Calculated properties

[DFT (PBEsol)] KBC [P63/mmc]: lowest zone-centre optic mode frequency (negative when imaginary) = 103.9 cm-1, onset of the high-absorption region (α ≥ 10/μm) = 1.086 eV, power reflection coefficient at 589 nm = 27.02 %, n(589 nm) = 2.152, extinction coefficient κ (λ = 589 nm) = 1.363, n(193 nm) = 2.007
[HSE06 hybrid DFT] tetragonal BaGaSiZn2 [No. 107]: lowest zone-centre optic mode frequency (negative when imaginary) = 83.37 cm-1
[r2SCAN meta-GGA] rhombohedral Ce2FeKO6 [No. 148]: lowest zone-centre optic mode frequency (negative when imaginary) = 78.05 cm-1
[DFT (PBEsol)] rhombohedral InSc2Te [No. 160]: lowest zone-centre optic mode frequency (negative when imaginary) = 77.81 cm-1
[r2SCAN meta-GGA] orthorhombic Mg3STe2 [No. 44]: lowest zone-centre optic mode frequency (negative when imaginary) = 56.84 cm-1
[DFT (PBEsol)] monoclinic CdHgSeTe [No. 8]: lowest zone-centre optic mode frequency (negative when imaginary) = 20.69 cm-1
[r2SCAN+D3(BJ)] rhombohedral HfSe6Sn2 [No. 148]: lowest zone-centre optic mode frequency (negative when imaginary) = 28.41 cm-1
[HSE06 hybrid DFT] CdZn4S5 [R3m]: lowest zone-centre optic mode frequency (negative when imaginary) = 39.74 cm-1
[Stillinger-Weber (force field)] rhombohedral Hg2S5Zn3 [No. 160], +2% [11-20] uniaxial strain, lateral dimensions fixed: lowest zone-centre optic mode frequency (negative when imaginary) = 29.48 cm-1
[r2SCAN meta-GGA] SrPdH2 [R-3m], on the lattice of BaPdH2: lowest zone-centre optic mode frequency (negative when imaginary) = 69.44 cm-1
[HSE06 hybrid DFT] orthorhombic Al4PtRu3 [No. 47]: lowest zone-centre optic mode frequency (negative when imaginary) = 98.25 cm-1
[DFT (PBEsol)] tetragonal AgBaGa3 [No. 107]: lowest zone-centre optic mode frequency (negative when imaginary) = 66.73 cm-1, phonon resistivity ρph perpendicular to c at T = 300 K = 19.87 μΩ·cm, ρc (phonon-limited, 300 K) = 35.00 μΩ·cm, electron-phonon mass enhancement parameter λ = 0.580, average distance an electron travels between collisions at 300 K = 6.224 nm